Calculations on the cerium ruthenium boride CeRuB2 in Pnma with r²SCAN yield a Ce 5d orbital occupancy per atom of 2.3, an occupied Ce 5d band centre relative to E_F of -3.12 eV, a Ce 4f orbital occupancy per atom of 1.0, an occupied Ce 4f band centre relative to E_F of -1.21 eV, a Ru 4d orbital occupancy per atom of 7.1 and an occupied Ru 4d band centre relative to E_F of -2.84 eV.
Calculations on the sodium copper hydride Na3CuH4 in Pmn21 with r²SCAN yield a Cu 3d orbital occupancy per atom of 9.8, a centre of gravity of the occupied Cu 3d states with respect to the top of the valence band of -1.63 eV, a H 1s orbital occupancy per atom of 1.5 and a centre of gravity of the occupied H 1s states with respect to the top of the valence band of -3.14 eV.
With r²SCAN, we obtain for the Ru-Ta-In compound Ru2TaIn in P4/mmm a Ru 4d orbital occupancy per atom of 7.4, an occupied Ru 4d band centre relative to E_F of -3.14 eV, a Ta 5d orbital occupancy per atom of 3.6, an occupied Ta 5d band centre relative to E_F of -3.93 eV, an In 5s orbital occupancy per atom of 1.0 and an occupied In 5s band centre relative to E_F of -7.38 eV.
Calculations on C6H8BrN3O2 in P21/c with r2SCAN+rVV10 yield a N 2p orbital occupancy per atom of 2.9, a centre of gravity of the occupied N 2p states with respect to the top of the valence band of -5.24 eV, a Br 4p orbital occupancy per atom of 5.1 and a centre of gravity of the occupied Br 4p states with respect to the top of the valence band of -1.65 eV.